Simulation summary

NaNbN2 (R3) by HSE06 hybrid DFT => calculated min. direct gap 3.29 eV
Y2O2(SO4) (C2/c) by HSE06 hybrid DFT => calculated min. direct gap 7.07 eV, calculated band gap with SOC 7.00 eV
KTaSe2 (P6_3/mmc) by HSE06 hybrid DFT => calculated min. direct gap 1.40 eV, calculated band gap with SOC 1.04 eV
Tl2O (P6_3/mmc) by HSE06 hybrid DFT => calculated min. direct gap 1.47 eV
Ba2ZnTeF4 (Pmn2_1) by r2SCAN meta-GGA => calculated min. direct gap 2.39 eV
Li3LuCl6 (C2) by HSE06 hybrid DFT => calculated min. direct gap 6.92 eV
ordered Rb0.5K0.5TlTe2 (I422) by HSE06 hybrid DFT => calculated min. direct gap 1.08 eV, calculated band gap with SOC 0.49 eV
Li2Ca2MgSn2Te6 (R3m) by HSE06 hybrid DFT => calculated min. direct gap 1.14 eV
AgMg2GaSe4 (Pmn21) by HSE06 hybrid DFT => calculated min. direct gap 2.57 eV, calculated band gap with SOC 2.48 eV
ThSiC2 (P2_1/c) by HSE06 hybrid DFT => calculated min. direct gap 1.88 eV, calculated band gap with SOC 1.51 eV
NiAs-type MgSe (P6_3/mmc) by r2SCAN meta-GGA => calculated min. direct gap 3.25 eV [experiment: MgSe (zinc blende, F-43m): band gap = 4.05 eV (300 K)]
ordered Mg0.25Cd0.75O (Cmmm) by HSE06 hybrid DFT => calculated min. direct gap 1.33 eV, calculated band gap with SOC 1.32 eV